crystal; symmetry; theory; result
Sc6NiSb2; No. 189; r2SCAN; bulk modulus 79 GPa
Sc2HfRu3; P-3m1; r2SCAN; "permittivity at 633 nm (ε1) 9.2; permittivity at 633 nm (ε2) 13"
MgTiPt2Bi2; I-42d; r2SCAN; "sunlight absorbed by an opaque piece 50 %; daylight through a 10 nm film 20 %; width of hyperbolic range 0.00 eV; mean interband ε2 from 800 to 2500 nm 17"
Mg5Zn2Al; P63/mmc; r2SCAN; formation energy 0.02 eV per atom
Pd2AuBr6; No. 12; r2SCAN+rVV10; sizes of spin moments (with spin-orbit coupling, Au) 0.30 μB
YPd14Bi; No. 123; r2SCAN; "electrons per atom (filled shells, Y 4d) 1.9; band centre from the Fermi level (filled shells, Y 4d) -3.04 eV; electrons per atom (filled shells, Pd 4d) 9.3; band centre from the Fermi level (filled shells, Pd 4d) -2.44 eV; electrons per atom (filled shells, Bi 6s) 1.7; band centre from the Fermi level (filled shells, Bi 6s) -11.55 eV"
Cs3HgCl5; No. 140; r2SCAN+rVV10; "electrons per atom (filled shells, Cs 5p) 6.0; band centre from the valence band top (filled shells, Cs 5p) -6.41 eV; electrons per atom (filled shells, Hg 5d) 10; band centre from the valence band top (filled shells, Hg 5d) -5.58 eV; electrons per atom (filled shells, Cl 3p) 5.7; band centre from the valence band top (filled shells, Cl 3p) -1.31 eV"
V2CrAs4; No. 12; r2SCAN; "electrons per atom (filled shells, V 3d) 3.9; band centre from the Fermi level (filled shells, V 3d) -2.09 eV; electrons per atom (filled shells, Cr 3d) 5.0; band centre from the Fermi level (filled shells, Cr 3d) -2.44 eV; electrons per atom (filled shells, As 4s) 1.7; band centre from the Fermi level (filled shells, As 4s) -11.12 eV"
Cd2As3I; No. 15; r2SCAN+rVV10; "electron density of states mass 0.49 m_e; effective density of conduction states at 300 K 8.6e+18 per cm³; distance to the next conduction band 0.85 eV; hole mass 0.66 m_e; hole density of states mass 1.0 m_e; effective density of valence states at 300 K 2.5e+19 per cm³"
In7Ga2Sn2; C2/m; r2SCAN; "field gradient Vzz (Ga) 1.32 ×10²¹ V/m²; field gradient's asymmetry (Ga) 0.18; quadrupole coupling size (Ga) 5.46 MHz; highest NQR line (Ga) 2.74 MHz; field gradient Vzz (Sn) 5.50 ×10²¹ V/m²; field gradient's asymmetry (Sn) 0.04"
AcP2O6Cl; C2/c; r2SCAN; electron effective mass 1.00 electron masses
C8H14CuO12; No. 4; r2SCAN+rVV10; "other spins edge below the valence band top 0.30 eV; other spins edge above the conduction band bottom 2.76 eV"
Ca2LaRhO6; No. 14; r2SCAN; "nearest neighbours (Rh–O) 1.94 Å; nearest neighbours (La–O) 2.30 Å; nearest neighbours (Ca–O) 2.31 Å"
Ba2ScAlSe5; No. 36; r2SCAN+rVV10; bulk modulus 43 GPa
Pb2Cu(AsO4)2; No. 12; r2SCAN+U; "mean Bader charge (Pb) 1.51 e; mean Bader charge (Cu) 1.25 e; mean Bader charge (As) 2.78 e; mean Bader charge (O) -1.23 e"
RaPa(PO4)2; C2/c; r2SCAN; "energy above hull 0.0 meV/atom; cohesive energy 6.21 eV/atom; density 6.50 g/cm³; formation energy with spin-orbit coupling -3.096 eV/atom"